First-principles data

Compound & Symmetry & System & Method & Result & observed \\
\hline
TaCu3Po4 & P-43m & temperature: 300 & r2SCAN meta-GGA & maximum directional lattice thermal conductivity at 300 K from the Boltzmann transport equation with r2SCAN 3.07 W m⁻¹ K⁻¹; Tr(κ$_L$)/3 of the isotopically pure material at 300 K (BTE, r2SCAN functional) 3.08 W m⁻¹ K⁻¹; 4ph scattering rate Γ$_{4ph}$ normalised by the total rate for heat-carrying modes at 300 K (BTE with r2SCAN force constants) 11.1 %; MFP below which phonons contribute 50% of κ$_{lat}$ at 300 K (r²SCAN, BTE) 65.1 nm; lattice thermal conductivity κ$_a$ at 300 K from r2SCAN BTE calculations 3.07 W m⁻¹ K⁻¹; b-axis lattice thermal conductivity at 300 K from the Boltzmann transport equation with r2SCAN 3.07 W m⁻¹ K⁻¹ & - \\
delafossite LaCuO$_2$ & - & temperature: 300 & r2SCAN meta-GGA & maximum directional lattice thermal conductivity at 300 K from the Boltzmann transport equation with r2SCAN 20.15 W m⁻¹ K⁻¹; Tr(κ$_L$)/3 of the isotopically pure material at 300 K (BTE, r2SCAN functional) 15.10 W m⁻¹ K⁻¹; 4ph scattering rate Γ$_{4ph}$ normalised by the total rate for heat-carrying modes at 300 K (BTE with r2SCAN force constants) 18.3 %; MFP below which phonons contribute 50% of κ$_{lat}$ at 300 K (r²SCAN, BTE) 181.3 nm; lattice thermal conductivity κ$_a$ at 300 K from r2SCAN BTE calculations 12.49 W m⁻¹ K⁻¹; b-axis lattice thermal conductivity at 300 K from the Boltzmann transport equation with r2SCAN 12.49 W m⁻¹ K⁻¹ & - \\
Cu$_2$WTe$_4$ & I-42m & temperature: 300 & r2SCAN+rVV10 & maximum directional lattice thermal conductivity at 300 K from the Boltzmann transport equation with r2SCAN 4.60 W m⁻¹ K⁻¹; Tr(κ$_L$)/3 of the isotopically pure material at 300 K (BTE, r2SCAN functional) 3.56 W m⁻¹ K⁻¹; 4ph scattering rate Γ$_{4ph}$ normalised by the total rate for heat-carrying modes at 300 K (BTE with r2SCAN force constants) 8.6 %; MFP below which phonons contribute 50% of κ$_{lat}$ at 300 K (r²SCAN, BTE) 56.7 nm; lattice thermal conductivity κ$_a$ at 300 K from r2SCAN BTE calculations 4.60 W m⁻¹ K⁻¹; b-axis lattice thermal conductivity at 300 K from the Boltzmann transport equation with r2SCAN 4.60 W m⁻¹ K⁻¹ & - \\
TlCu$_2$SbS$_4$ & Ama2 & temperature: 300 & r2SCAN meta-GGA & maximum directional lattice thermal conductivity at 300 K from the Boltzmann transport equation with r2SCAN 0.62 W m⁻¹ K⁻¹; Tr(κ$_L$)/3 of the isotopically pure material at 300 K (BTE, r2SCAN functional) 0.58 W m⁻¹ K⁻¹; 4ph scattering rate Γ$_{4ph}$ normalised by the total rate for heat-carrying modes at 300 K (BTE with r2SCAN force constants) 20.9 %; MFP below which phonons contribute 50% of κ$_{lat}$ at 300 K (r²SCAN, BTE) 27.5 nm; lattice thermal conductivity κ$_a$ at 300 K from r2SCAN BTE calculations 0.62 W m⁻¹ K⁻¹; b-axis lattice thermal conductivity at 300 K from the Boltzmann transport equation with r2SCAN 0.54 W m⁻¹ K⁻¹ & - \\
orthorhombic GaCdCs3O4 & P212121 & temperature: 300 & r2SCAN meta-GGA & maximum directional lattice thermal conductivity at 300 K from the Boltzmann transport equation with r2SCAN 1.09 W m⁻¹ K⁻¹; Tr(κ$_L$)/3 of the isotopically pure material at 300 K (BTE, r2SCAN functional) 0.70 W m⁻¹ K⁻¹; 4ph scattering rate Γ$_{4ph}$ normalised by the total rate for heat-carrying modes at 300 K (BTE with r2SCAN force constants) 18.0 %; MFP below which phonons contribute 50% of κ$_{lat}$ at 300 K (r²SCAN, BTE) 3.5 nm; lattice thermal conductivity κ$_a$ at 300 K from r2SCAN BTE calculations 0.50 W m⁻¹ K⁻¹; b-axis lattice thermal conductivity at 300 K from the Boltzmann transport equation with r2SCAN 1.09 W m⁻¹ K⁻¹ & - \\
CuAu$_2$TaTe$_4$ & P-42c & - & r2SCAN meta-GGA & maximum directional lattice thermal conductivity at 300 K from the Boltzmann transport equation with r2SCAN 1.97 W m⁻¹ K⁻¹ & - \\
cubic ZnS & - & temperature: 300 & r2SCAN+rVV10 & maximum directional lattice thermal conductivity at 300 K from the Boltzmann transport equation with r2SCAN 38.64 W m⁻¹ K⁻¹; Tr(κ$_L$)/3 of the isotopically pure material at 300 K (BTE, r2SCAN functional) 44.46 W m⁻¹ K⁻¹; 4ph scattering rate Γ$_{4ph}$ normalised by the total rate for heat-carrying modes at 300 K (BTE with r2SCAN force constants) 20.4 %; MFP below which phonons contribute 50% of κ$_{lat}$ at 300 K (r²SCAN, BTE) 303.4 nm; lattice thermal conductivity κ$_a$ at 300 K from r2SCAN BTE calculations 38.64 W m⁻¹ K⁻¹; b-axis lattice thermal conductivity at 300 K from the Boltzmann transport equation with r2SCAN 38.64 W m⁻¹ K⁻¹ & thermal conductivity 27 W/(m K) (cubic, single crystal, undoped) \\
Mg$_2$AlNbO$_6$ & R3 & temperature: 300 & r2SCAN meta-GGA & maximum directional lattice thermal conductivity at 300 K from the Boltzmann transport equation with r2SCAN 8.80 W m⁻¹ K⁻¹; Tr(κ$_L$)/3 of the isotopically pure material at 300 K (BTE, r2SCAN functional) 8.39 W m⁻¹ K⁻¹; 4ph scattering rate Γ$_{4ph}$ normalised by the total rate for heat-carrying modes at 300 K (BTE with r2SCAN force constants) 4.0 %; MFP below which phonons contribute 50% of κ$_{lat}$ at 300 K (r²SCAN, BTE) 54.6 nm; lattice thermal conductivity κ$_a$ at 300 K from r2SCAN BTE calculations 8.80 W m⁻¹ K⁻¹; b-axis lattice thermal conductivity at 300 K from the Boltzmann transport equation with r2SCAN 8.80 W m⁻¹ K⁻¹ & - \\
Rb$_2$BaSnTe$_4$ & P2$_1$2$_1$2 & temperature: 300 & r2SCAN+rVV10 & maximum directional lattice thermal conductivity at 300 K from the Boltzmann transport equation with r2SCAN 0.62 W m⁻¹ K⁻¹; Tr(κ$_L$)/3 of the isotopically pure material at 300 K (BTE, r2SCAN functional) 0.49 W m⁻¹ K⁻¹; 4ph scattering rate Γ$_{4ph}$ normalised by the total rate for heat-carrying modes at 300 K (BTE with r2SCAN force constants) 12.3 %; MFP below which phonons contribute 50% of κ$_{lat}$ at 300 K (r²SCAN, BTE) 8.2 nm; lattice thermal conductivity κ$_a$ at 300 K from r2SCAN BTE calculations 0.62 W m⁻¹ K⁻¹; b-axis lattice thermal conductivity at 300 K from the Boltzmann transport equation with r2SCAN 0.52 W m⁻¹ K⁻¹ & - \\
Al4Si3O12 & C2/m & temperature: 300 & r2SCAN meta-GGA & maximum directional lattice thermal conductivity at 300 K from the Boltzmann transport equation with r2SCAN 48.65 W m⁻¹ K⁻¹; Tr(κ$_L$)/3 of the isotopically pure material at 300 K (BTE, r2SCAN functional) 29.71 W m⁻¹ K⁻¹; 4ph scattering rate Γ$_{4ph}$ normalised by the total rate for heat-carrying modes at 300 K (BTE with r2SCAN force constants) 2.6 %; MFP below which phonons contribute 50% of κ$_{lat}$ at 300 K (r²SCAN, BTE) 42.9 nm; lattice thermal conductivity κ$_a$ at 300 K from r2SCAN BTE calculations 21.28 W m⁻¹ K⁻¹; b-axis lattice thermal conductivity at 300 K from the Boltzmann transport equation with r2SCAN 48.65 W m⁻¹ K⁻¹ & - \\
cristobalite-like BPO$_4$ & - & temperature: 300 & r2SCAN meta-GGA & maximum directional lattice thermal conductivity at 300 K from the Boltzmann transport equation with r2SCAN 57.44 W m⁻¹ K⁻¹; Tr(κ$_L$)/3 of the isotopically pure material at 300 K (BTE, r2SCAN functional) 54.92 W m⁻¹ K⁻¹; 4ph scattering rate Γ$_{4ph}$ normalised by the total rate for heat-carrying modes at 300 K (BTE with r2SCAN force constants) 8.0 %; MFP below which phonons contribute 50% of κ$_{lat}$ at 300 K (r²SCAN, BTE) 52.8 nm; lattice thermal conductivity κ$_a$ at 300 K from r2SCAN BTE calculations 57.44 W m⁻¹ K⁻¹; b-axis lattice thermal conductivity at 300 K from the Boltzmann transport equation with r2SCAN 57.44 W m⁻¹ K⁻¹ & - \\
Au2SbAsTe2 & Cc & temperature: 300 & r2SCAN+rVV10 & maximum directional lattice thermal conductivity at 300 K from the Boltzmann transport equation with r2SCAN 3.37 W m⁻¹ K⁻¹; Tr(κ$_L$)/3 of the isotopically pure material at 300 K (BTE, r2SCAN functional) 2.53 W m⁻¹ K⁻¹; 4ph scattering rate Γ$_{4ph}$ normalised by the total rate for heat-carrying modes at 300 K (BTE with r2SCAN force constants) 8.9 %; MFP below which phonons contribute 50% of κ$_{lat}$ at 300 K (r²SCAN, BTE) 43.8 nm; lattice thermal conductivity κ$_a$ at 300 K from r2SCAN BTE calculations 3.07 W m⁻¹ K⁻¹; b-axis lattice thermal conductivity at 300 K from the Boltzmann transport equation with r2SCAN 1.37 W m⁻¹ K⁻¹ & - \\
CaZn$_7$O$_8$ & P3m1 & - & r2SCAN meta-GGA & maximum directional lattice thermal conductivity at 300 K from the Boltzmann transport equation with r2SCAN 13.91 W m⁻¹ K⁻¹ & - \\
Mg4ZrN4 & P-1 & - & r2SCAN meta-GGA & maximum directional lattice thermal conductivity at 300 K from the Boltzmann transport equation with r2SCAN 8.08 W m⁻¹ K⁻¹; κ$_{lat}$/α$_{linear}$ (r2SCAN, 300 K) 0.81 MW/m & - \\
scheelite-type YAsO$_4$ & - & - & r2SCAN meta-GGA & maximum directional lattice thermal conductivity at 300 K from the Boltzmann transport equation with r2SCAN 13.02 W m⁻¹ K⁻¹; κ$_{lat}$/α$_{linear}$ (r2SCAN, 300 K) 1.70 MW/m & - \\
Al$_2$S$_3$ & Cc & - & r2SCAN meta-GGA & maximum directional lattice thermal conductivity at 300 K from the Boltzmann transport equation with r2SCAN 13.13 W m⁻¹ K⁻¹ & - \\
Rh$_3$IrS$_6$ & P-1 & temperature: 300 & r2SCAN+rVV10 & maximum directional lattice thermal conductivity at 300 K from the Boltzmann transport equation with r2SCAN 24.64 W m⁻¹ K⁻¹; Tr(κ$_L$)/3 of the isotopically pure material at 300 K (BTE, r2SCAN functional) 21.34 W m⁻¹ K⁻¹; 4ph scattering rate Γ$_{4ph}$ normalised by the total rate for heat-carrying modes at 300 K (BTE with r2SCAN force constants) 1.8 %; MFP below which phonons contribute 50% of κ$_{lat}$ at 300 K (r²SCAN, BTE) 132.0 nm; lattice thermal conductivity κ$_a$ at 300 K from r2SCAN BTE calculations 17.54 W m⁻¹ K⁻¹; b-axis lattice thermal conductivity at 300 K from the Boltzmann transport equation with r2SCAN 24.55 W m⁻¹ K⁻¹ & - \\
Cs4NiPdSbP3 & P21/m & - & r2SCAN meta-GGA & maximum directional lattice thermal conductivity at 300 K from the Boltzmann transport equation with r2SCAN 0.66 W m⁻¹ K⁻¹ & - \\
PbSnSe$_2$ & P2$_1$/c & temperature: 300 & r2SCAN+rVV10 & maximum directional lattice thermal conductivity at 300 K from the Boltzmann transport equation with r2SCAN 1.40 W m⁻¹ K⁻¹; Tr(κ$_L$)/3 of the isotopically pure material at 300 K (BTE, r2SCAN functional) 1.03 W m⁻¹ K⁻¹; 4ph scattering rate Γ$_{4ph}$ normalised by the total rate for heat-carrying modes at 300 K (BTE with r2SCAN force constants) 11.0 %; MFP below which phonons contribute 50% of κ$_{lat}$ at 300 K (r²SCAN, BTE) 11.5 nm; lattice thermal conductivity κ$_a$ at 300 K from r2SCAN BTE calculations 1.15 W m⁻¹ K⁻¹; b-axis lattice thermal conductivity at 300 K from the Boltzmann transport equation with r2SCAN 0.59 W m⁻¹ K⁻¹ & - \\
Ba$_2$RuO$_5$ & I4mm & - & r2SCAN meta-GGA & maximum directional lattice thermal conductivity at 300 K from the Boltzmann transport equation with r2SCAN 2.17 W m⁻¹ K⁻¹ & - \\
NaMgCl3 & Pnma & temperature: 300 & r2SCAN meta-GGA & maximum directional lattice thermal conductivity at 300 K from the Boltzmann transport equation with r2SCAN 1.37 W m⁻¹ K⁻¹; Tr(κ$_L$)/3 of the isotopically pure material at 300 K (BTE, r2SCAN functional) 1.31 W m⁻¹ K⁻¹; 4ph scattering rate Γ$_{4ph}$ normalised by the total rate for heat-carrying modes at 300 K (BTE with r2SCAN force constants) 19.0 %; MFP below which phonons contribute 50% of κ$_{lat}$ at 300 K (r²SCAN, BTE) 7.6 nm; lattice thermal conductivity κ$_a$ at 300 K from r2SCAN BTE calculations 1.32 W m⁻¹ K⁻¹; b-axis lattice thermal conductivity at 300 K from the Boltzmann transport equation with r2SCAN 1.37 W m⁻¹ K⁻¹ & - \\
ordered Ga$_{0.5}$Al$_{1.5}$O$_3$ & R3 & temperature: 300, grain: 20 & r2SCAN meta-GGA & maximum directional lattice thermal conductivity at 300 K from the Boltzmann transport equation with r2SCAN 19.59 W m⁻¹ K⁻¹; Tr(κ$_L$)/3 of the isotopically pure material at 300 K (BTE, r2SCAN functional) 18.72 W m⁻¹ K⁻¹; 4ph scattering rate Γ$_{4ph}$ normalised by the total rate for heat-carrying modes at 300 K (BTE with r2SCAN force constants) 2.7 %; MFP below which phonons contribute 50% of κ$_{lat}$ at 300 K (r²SCAN, BTE) 80.3 nm; lattice thermal conductivity κ$_a$ at 300 K from r2SCAN BTE calculations 18.12 W m⁻¹ K⁻¹; b-axis lattice thermal conductivity at 300 K from the Boltzmann transport equation with r2SCAN 18.12 W m⁻¹ K⁻¹ & - \\
ordered In$_{0.5}$Al$_{0.5}$BO$_3$ & R-3 & temperature: 300 & r2SCAN meta-GGA & maximum directional lattice thermal conductivity at 300 K from the Boltzmann transport equation with r2SCAN 19.90 W m⁻¹ K⁻¹; Tr(κ$_L$)/3 of the isotopically pure material at 300 K (BTE, r2SCAN functional) 19.03 W m⁻¹ K⁻¹; 4ph scattering rate Γ$_{4ph}$ normalised by the total rate for heat-carrying modes at 300 K (BTE with r2SCAN force constants) 2.8 %; MFP below which phonons contribute 50% of κ$_{lat}$ at 300 K (r²SCAN, BTE) 72.4 nm; lattice thermal conductivity κ$_a$ at 300 K from r2SCAN BTE calculations 19.90 W m⁻¹ K⁻¹; b-axis lattice thermal conductivity at 300 K from the Boltzmann transport equation with r2SCAN 19.90 W m⁻¹ K⁻¹ & - \\
half-Heusler YPdBi & - & - & r2SCAN meta-GGA & maximum directional lattice thermal conductivity at 300 K from the Boltzmann transport equation with r2SCAN 6.05 W m⁻¹ K⁻¹ & - \\
LuCu$_6$Ta$_7$O$_{22}$ & C2 & temperature: 300 & r2SCAN meta-GGA & maximum directional lattice thermal conductivity at 300 K from the Boltzmann transport equation with r2SCAN 2.21 W m⁻¹ K⁻¹; Tr(κ$_L$)/3 of the isotopically pure material at 300 K (BTE, r2SCAN functional) 2.02 W m⁻¹ K⁻¹; 4ph scattering rate Γ$_{4ph}$ normalised by the total rate for heat-carrying modes at 300 K (BTE with r2SCAN force constants) 15.4 %; MFP below which phonons contribute 50% of κ$_{lat}$ at 300 K (r²SCAN, BTE) 3.8 nm; lattice thermal conductivity κ$_a$ at 300 K from r2SCAN BTE calculations 2.17 W m⁻¹ K⁻¹; b-axis lattice thermal conductivity at 300 K from the Boltzmann transport equation with r2SCAN 1.92 W m⁻¹ K⁻¹ & - \\
Li6C3Cl2 & Pbca & - & r2SCAN meta-GGA & maximum directional lattice thermal conductivity at 300 K from the Boltzmann transport equation with r2SCAN 1.91 W m⁻¹ K⁻¹ & - \\
B3 ZnO & - & temperature: 300 & r2SCAN meta-GGA & maximum directional lattice thermal conductivity at 300 K from the Boltzmann transport equation with r2SCAN 53.18 W m⁻¹ K⁻¹; Tr(κ$_L$)/3 of the isotopically pure material at 300 K (BTE, r2SCAN functional) 59.76 W m⁻¹ K⁻¹; 4ph scattering rate Γ$_{4ph}$ normalised by the total rate for heat-carrying modes at 300 K (BTE with r2SCAN force constants) 13.5 %; MFP below which phonons contribute 50% of κ$_{lat}$ at 300 K (r²SCAN, BTE) 122.6 nm; lattice thermal conductivity κ$_a$ at 300 K from r2SCAN BTE calculations 53.18 W m⁻¹ K⁻¹; b-axis lattice thermal conductivity at 300 K from the Boltzmann transport equation with r2SCAN 53.18 W m⁻¹ K⁻¹ & ZnO (wurtzite, P63mc): thermal conductivity 60 W/(m K) (in the basal plane) \\
zinc blende InP & F-43m & temperature: 300, grain: 20 & r2SCAN+rVV10 & maximum directional lattice thermal conductivity at 300 K from the Boltzmann transport equation with r2SCAN 70.12 W m⁻¹ K⁻¹; Tr(κ$_L$)/3 of the isotopically pure material at 300 K (BTE, r2SCAN functional) 70.82 W m⁻¹ K⁻¹; 4ph scattering rate Γ$_{4ph}$ normalised by the total rate for heat-carrying modes at 300 K (BTE with r2SCAN force constants) 34.0 %; MFP below which phonons contribute 50% of κ$_{lat}$ at 300 K (r²SCAN, BTE) 721.8 nm; lattice thermal conductivity κ$_a$ at 300 K from r2SCAN BTE calculations 70.12 W m⁻¹ K⁻¹; b-axis lattice thermal conductivity at 300 K from the Boltzmann transport equation with r2SCAN 70.12 W m⁻¹ K⁻¹ & thermal conductivity 70 W/(m K) (zincblende, 298 K) \\
MnAlSi & I4mm & - & r2SCAN meta-GGA & maximum directional lattice thermal conductivity at 300 K from the Boltzmann transport equation with r2SCAN 37.38 W m⁻¹ K⁻¹ & - \\
AcTaO$_4$ & P2$_1$/c & temperature: 300 & r2SCAN meta-GGA & maximum directional lattice thermal conductivity at 300 K from the Boltzmann transport equation with r2SCAN 1.37 W m⁻¹ K⁻¹; Tr(κ$_L$)/3 of the isotopically pure material at 300 K (BTE, r2SCAN functional) 1.25 W m⁻¹ K⁻¹; 4ph scattering rate Γ$_{4ph}$ normalised by the total rate for heat-carrying modes at 300 K (BTE with r2SCAN force constants) 15.7 %; MFP below which phonons contribute 50% of κ$_{lat}$ at 300 K (r²SCAN, BTE) 7.7 nm; lattice thermal conductivity κ$_a$ at 300 K from r2SCAN BTE calculations 1.08 W m⁻¹ K⁻¹; b-axis lattice thermal conductivity at 300 K from the Boltzmann transport equation with r2SCAN 1.37 W m⁻¹ K⁻¹ & - \\
Li$_2$Ca$_3$O$_4$ & R-3m & temperature: 300, grain: 20 & r2SCAN meta-GGA & maximum directional lattice thermal conductivity at 300 K from the Boltzmann transport equation with r2SCAN 11.13 W m⁻¹ K⁻¹; Tr(κ$_L$)/3 of the isotopically pure material at 300 K (BTE, r2SCAN functional) 10.76 W m⁻¹ K⁻¹; 4ph scattering rate Γ$_{4ph}$ normalised by the total rate for heat-carrying modes at 300 K (BTE with r2SCAN force constants) 9.1 %; MFP below which phonons contribute 50% of κ$_{lat}$ at 300 K (r²SCAN, BTE) 19.2 nm; lattice thermal conductivity κ$_a$ at 300 K from r2SCAN BTE calculations 11.13 W m⁻¹ K⁻¹; b-axis lattice thermal conductivity at 300 K from the Boltzmann transport equation with r2SCAN 11.13 W m⁻¹ K⁻¹ & - \\
ordered SiTe$_{0.5}$S$_{0.5}$ & P1 & temperature: 300 & r2SCAN+rVV10 & maximum directional lattice thermal conductivity at 300 K from the Boltzmann transport equation with r2SCAN 5.23 W m⁻¹ K⁻¹; Tr(κ$_L$)/3 of the isotopically pure material at 300 K (BTE, r2SCAN functional) 3.35 W m⁻¹ K⁻¹; 4ph scattering rate Γ$_{4ph}$ normalised by the total rate for heat-carrying modes at 300 K (BTE with r2SCAN force constants) 14.1 %; MFP below which phonons contribute 50% of κ$_{lat}$ at 300 K (r²SCAN, BTE) 18.6 nm; lattice thermal conductivity κ$_a$ at 300 K from r2SCAN BTE calculations 5.23 W m⁻¹ K⁻¹; b-axis lattice thermal conductivity at 300 K from the Boltzmann transport equation with r2SCAN 3.81 W m⁻¹ K⁻¹ & - \\